First-principles data

crystal  case  method  remark  result
loss of one Cl atom from adsorbed MoO<sub>2</sub>Cl<sub>2</sub> to the Mo(110) surface, leaving MoO<sub>2</sub>Cl* and Cl*, at a chlorine precoverage of 5.3 atoms per nm²  slab cell with a surface area of 1.12 nm²  RPBE//rev-vdW-DF2  the layer rearranges into a higher form than its reference, and a lower one may exist; an adsorbed state may be short-lived; it may split as it lands  E<sub>a</sub> from the adsorbed reactant 0.20 eV
the reaction CHCCHC* → 2 CHC* on Ru(0001) precovered with 3.9 O per nm²  1.02 nm² cell  optB88-vdW//rev-vdW-DF2  the same calculation in rev-vdW-DF2 missed its lab check on clean surfaces' barriers; the layer rearranges into a higher form than its reference, and a lower one may exist  E<sub>a</sub> from the adsorbed reactant 1.60 eV; activation energy of the reverse reaction from the separately adsorbed products 1.03 eV; change in transition-state energy from the clean surface, with both energies relative to the gas 1.10 eV
surface reaction SiHN(CH<sub>3</sub>)<sub>2</sub>_ads → N(CH<sub>3</sub>)<sub>2</sub>_ads + SiH_ads on Mo<sub>3</sub>Si(110), Si termination  -  optB88-vdW//rev-vdW-DF2  the same calculation in rev-vdW-DF2 missed its lab check  E<sub>a</sub> from the adsorbed reactant 0.66 eV
decomposition of adsorbed CH<sub>3</sub> to adsorbed CH<sub>2</sub> and adsorbed H on the silicon-terminated (10-11) face of hexagonal MoSi<sub>2</sub>  -  r2SCAN+rVV10//rev-vdW-DF2  the same calculation in rev-vdW-DF2 missed its lab check  E<sub>a</sub> from the adsorbed reactant 0.94 eV
scission of surface-bound CHCHCO into surface-bound C<sub>2</sub>H<sub>2</sub> and CO on Rh(211)  -  rev-vdW-DF2  this method missed its lab check  E<sub>a</sub> from the adsorbed reactant 0.44 eV
the reaction CH2CHCHCH2* → CH2CHCCH2* + H* on Ir(211)  -  optB88-vdW//rev-vdW-DF2  the same calculation in rev-vdW-DF2 missed its lab check  E<sub>a</sub> from the adsorbed reactant 0.93 eV; apparent activation energy relative to the gas-phase reactant -2.33 eV
SiF<sub>2</sub>CH<sub>3</sub>(a) → CH<sub>3</sub>(a) + SiF<sub>2</sub>(a) at the Si-terminated WSi<sub>2</sub>(112) surface, tetragonal polymorph  -  RPBE//rev-vdW-DF2  only an estimate, as no saddle converged  E<sub>a</sub> from the adsorbed reactant 1.21 eV
surface reaction Al(C<sub>2</sub>H<sub>5</sub>)Cl<sub>2</sub>_ads → Al(C<sub>2</sub>H<sub>5</sub>)Cl_ads + Cl_ads on Al<sub>3</sub>Sc(111), Al/Sc termination  -  RPBE//rev-vdW-DF2  -  E<sub>a</sub> from the adsorbed reactant 0.08 eV; apparent activation energy relative to the gas-phase reactant -0.65 eV
the reaction CH3CH(CH3)NCH2* → CH3CH(CH3)NCH* + H* on Al/Ni-terminated NiAl(110)  -  optB88-vdW//rev-vdW-DF2  the same calculation in rev-vdW-DF2 missed its lab check  E<sub>a</sub> from the adsorbed reactant 0.52 eV; apparent activation energy relative to the gas-phase reactant -0.77 eV
the reaction SiF* → F* + Si* on Si-terminated MnP-type RhSi(011) (axes b < a < c)  -  r2SCAN+rVV10//rev-vdW-DF2  the same calculation in rev-vdW-DF2 missed its lab check  E<sub>a</sub> from the adsorbed reactant 0.78 eV
surface reaction Co(CH<sub>3</sub>CH(CH<sub>3</sub>)NCHCHNC(CH<sub>3</sub>)CH<sub>3</sub>)(ads) → Co(ads) + CH<sub>3</sub>CH(CH<sub>3</sub>)NCHCHNC(CH<sub>3</sub>)CH<sub>3</sub>(ads) on CoAl(110), Al/Co-terminated  -  r2SCAN+rVV10//rev-vdW-DF2  the same calculation in rev-vdW-DF2 missed its lab check; the energy of spin polarization is rev-vdW-DF2's; the saddle has no imaginary mode on a rigid slab; the program warned about an electronic state; may be too high, as its change with spin is borrowed; the slab's lower magnetic state isn't used  E<sub>a</sub> from the adsorbed reactant 1.28 eV
the reaction Co(NO)* → Co* + NO* on Co/Si-terminated CoSi(100)  -  optB88-vdW//rev-vdW-DF2  the same calculation in rev-vdW-DF2 missed its lab check; an earlier saddle may be higher  E<sub>a</sub> from the adsorbed reactant 0.72 eV
cyclo[CH<sub>2</sub>CHCHCHCHCHCHCH]* → cyclo[CCHCH<sub>2</sub>CHCHCHCHCH]* + H* on Al-terminated θ-CuAl<sub>2</sub>(001)  -  rev-vdW-DF2  this method missed its lab check; the surface itself rearranges  E<sub>a</sub> from the adsorbed reactant 1.63 eV
splitting of surface-bound CH<sub>3</sub>CH(CH)NCHCH into surface-bound CH<sub>3</sub>C(CH)NCHCH and one hydrogen adatom on the nickel/silicon-terminated (010) face of NiSi (b the shortest axis, c the longest)  -  r2SCAN+rVV10//rev-vdW-DF2  the same calculation in rev-vdW-DF2 missed its lab check  E<sub>a</sub> from the adsorbed reactant 0.94 eV
cleavage of adsorbed SiHF into adsorbed SiF and one H adatom on the Si-terminated (021) face of TiSi<sub>2</sub> in the C49 structure (lattice constants ordered a < c < b)  -  r2SCAN+rVV10//rev-vdW-DF2  the same calculation in rev-vdW-DF2 missed its lab check  E<sub>a</sub> from the adsorbed reactant 0.34 eV
cyclo[CH(SiCl<sub>3</sub>)CHCHCHCH](ads) → C5H5(ads) + SiCl<sub>3</sub>(ads) over Co/Si-terminated CoSi<sub>2</sub> (110)  -  RPBE//rev-vdW-DF2  -  E<sub>a</sub> from the adsorbed reactant 1.79 eV; apparent activation energy relative to the gas-phase reactant 1.80 eV
surface reaction Al(CH<sub>3</sub>)F<sub>2</sub>_ads → AlF<sub>2</sub>_ads + CH<sub>3</sub>_ads on Al<sub>3</sub>Ti(110), Al termination  -  RPBE//rev-vdW-DF2  -  E<sub>a</sub> from the adsorbed reactant 0.50 eV; apparent activation energy relative to the gas-phase reactant -0.69 eV
the reaction Rh(CO)2* → Rh(CO)* + CO* on Al/Rh-terminated RhAl(110)  -  rev-vdW-DF2  this method missed its lab check  E<sub>a</sub> from the adsorbed reactant 0.65 eV
elementary step MoO(OH)Cl<sub>2</sub>* + * → MoO<sub>2</sub>Cl<sub>2</sub>* + H* on Mo<sub>5</sub>Si<sub>3</sub>(110) with Si termination  -  r2SCAN+rVV10//rev-vdW-DF2  the same calculation in rev-vdW-DF2 missed its lab check; a bond is so stretched that an adsorbate may be little more than its pieces; a lower path, on which other bonds change too, may exist; the barrier may be far too high, as the path may not begin at the reactant's lowest pose  E<sub>a</sub> from the adsorbed reactant 1.56 eV
H loss from cyclic CH<sub>2</sub>CH<sub>2</sub>CH<sub>2</sub>CH<sub>2</sub>CH* to cyclic CH<sub>2</sub>CH<sub>2</sub>CH<sub>2</sub>CHCH* and adsorbed H on Si-terminated NiSi<sub>2</sub>(111)  -  optB88-vdW//rev-vdW-DF2  the same calculation in rev-vdW-DF2 missed its lab check  E<sub>a</sub> from the adsorbed reactant 1.52 eV
Al(CH<sub>3</sub>)BrCl_ad → Al(CH<sub>3</sub>)Br_ad + Cl_ad on Al-terminated γ-TiAl (110)  -  optB88-vdW//rev-vdW-DF2  the same calculation in rev-vdW-DF2 missed its lab check  E<sub>a</sub> from the adsorbed reactant 0.21 eV; apparent activation energy relative to the gas-phase reactant -1.55 eV
surface reaction TiH(NH<sub>2</sub>)F_ads → TiH(NH<sub>2</sub>)_ads + F_ads on TiN(100), N/Ti termination  -  rev-vdW-DF2  this method missed its lab check  E<sub>a</sub> from the adsorbed reactant 1.56 eV
elementary step NbI<sub>2</sub>* + * → NbI* + I* on NbSi<sub>2</sub>(10-12) with Si termination  -  optB88-vdW//rev-vdW-DF2  the same calculation in rev-vdW-DF2 missed its lab check; the surface itself rearranges  E<sub>a</sub> from the adsorbed reactant 0.37 eV
C<sub>2</sub>H<sub>6</sub>* → C<sub>2</sub>H<sub>5</sub>* + H* on the N-terminated ε-TaN(10-11) surface  -  r2SCAN+rVV10//rev-vdW-DF2  the same calculation in rev-vdW-DF2 missed its lab check  E<sub>a</sub> from the adsorbed reactant 0.35 eV; apparent activation energy relative to the gas-phase reactant -0.34 eV
CH<sub>2</sub>C(CH)CH<sub>2</sub> transfer from adsorbed Ru(CH<sub>2</sub>C(CH)CH<sub>2</sub>)(CO)<sub>3</sub> to the Al-terminated RuAl(100) surface to leave adsorbed Ru(CO)<sub>3</sub>  -  RPBE//rev-vdW-DF2  -  E<sub>a</sub> from the adsorbed reactant 0.35 eV
surface reaction Al(C<sub>2</sub>H<sub>5</sub>)F<sub>2</sub>_ads → AlF<sub>2</sub>_ads + C<sub>2</sub>H<sub>5</sub>_ads on Al<sub>3</sub>Ta(110), Al termination  -  RPBE//rev-vdW-DF2  -  E<sub>a</sub> from the adsorbed reactant 0.91 eV; apparent activation energy relative to the gas-phase reactant -0.45 eV
Mo(NH)(CO)_ads → Mo(CO)_ads + NH_ads on Mo<sub>2</sub>N(001) (β phase, Mo/N surface termination)  -  RPBE//rev-vdW-DF2  -  E<sub>a</sub> from the adsorbed reactant 0.92 eV